First-principles data

Calculations on hexagonal HfS [No. 194] with GGA-PBEsol yield an electronic DOS in a window of about ±0.2 eV centered on the Fermi energy of 0.294 states/eV per atom, a mean carrier speed at the Fermi energy of 5.058 10⁵ m/s, an isotropic shear modulus μ (Hill approximation) of 103.6 GPa, a Hill-averaged Young's modulus of 256.8 GPa, a c11 of 247.5 GPa and a c12 of 124.5 GPa.

With r²SCAN, we obtain for monoclinic In₃BP₂Sb₂ [No. 8] an E_f of 0.04 eV atom⁻¹.

Calculations on monoclinic Tl₅Ir₂ [No. 15] with PET-OMat-S (machine-learned potential) yield a softest optical mode frequency at q = 0 (negative if unstable) of 25.61 cm^-1.

Calculations on orthorhombic ordered Sc₀.₂₅In₀.₂₅Al₀.₅N [No. 65] with MACE-MPA-0 (machine-learned potential) yield an E_f of -0.84 eV atom⁻¹.

With optB88-vdW, we obtain for orthorhombic TaInO₄ [No. 63] (-0.8% biaxial strain in the (001) plane) a conduction-band effective mass of 0.60 m_0.

With r²SCAN, we obtain for orthorhombic Ga₂MgTe₄ [No. 40] an elastic Debye temperature θ_D of 187.8 K.

Calculations on Sr2Au3Ag4 [Fmmm] with r2SCAN+SOC yield an electronic DOS in a window of about ±0.2 eV centered on the Fermi energy of 0.340 states/eV per atom.

With LDA (VWN), we obtain for cubic Sn₄Au₃Ni₅Zr₄ [No. 215] (remark: doubtful) an electronic DOS in a window of about ±0.4 eV centered on the Fermi energy of 0.397 states/eV per atom.

With GGA-PBEsol, we obtain for tetragonal MnNa₂RbO₄ [No. 82] (on the lattice of RbNa2ReO4) a largest local spin magnetic moment μ_spin of 1.590 Bohr magnetons.

Calculations on CsGdO2 [P63/mmc] with GGA-PBEsol yield a volume of 18.5 A^3/atom.

With HSEsol, we obtain for Mn4SnC2As [P-6m2] (on the lattice of Mn4GeC2As) a total magnetic moment per atom of 1.48 μB per atom.

Calculations on hexagonal NiIr₂Mo₃ [No. 187] with HSE yield a bulk modulus B of 309 GPa.

Calculations on monoclinic ordered HgS₀.₇₅Te₀.₂₅ [No. 6] with GGA-PBEsol (remark: without LO-TO splitting) yield a top zone-centre optical mode of 271 cm^-1.

With GGA-PBEsol, we obtain for tetragonal Zn₂K₃F₇ [No. 139] an E_f of -2.60 eV atom⁻¹.

With rSCAN, we obtain for triclinic C₁₄H₁₆N₂O₆ [No. 2] (at 4 GPa) (remark: doubtful) a conduction-band effective mass of 3.31 m_0.

Calculations on tetragonal TiScP₂ [No. 123] with r²SCAN yield a density of 3.770 g/cm³, an average distance from each atom to its closest neighbor of 2.561 Å, a lattice parameter along the a axis of 3.648 Å, a unit-cell edge length c of 5.121 Å and a mean bond length between the Ti site and its 6 nearest neighbours of 2.573 Å.